Computed values

Compound	Symmetry	Functional	DOS near E_F (about ±0.2 eV) [states/eV per atom]
WAu4	R-3m	OFR2	0.505